Calculated properties

r²SCAN+rVV10 gives a free-standing (100) slab of tetragonal (P42/nmc) Hf0.5Zr0.5O2 with 8 cation layers (orientation referred to a 3.6 Å × 3.6 Å × 5.2 Å cell, cation planes alternately Hf and Zr, peroxide formed by adding 3 O per 37 Å² to each face) (remark: not checked against measurements; it may have no barrier to the lower form; only metastable) a mean cation–O bond length for 3-coordinate O on the lower-vacuum-level side of 2.07 Å, an average QTAIM atomic charge of O coordinated to 3 cations at the surface with the lower vacuum level of -1.28 e, a mean bond length of peroxide O bound to 1 cation (at the face with the lower vacuum level) of 2.02 Å, a mean Bader charge of peroxide O bound to 1 cation (at the face with the lower vacuum level) of -0.55 e, a mean bond length of peroxide O bound to 2 cations (at the face with the lower vacuum level) of 2.20 Å and a mean Bader charge of peroxide O bound to 2 cations (at the face with the lower vacuum level) of -0.66 e.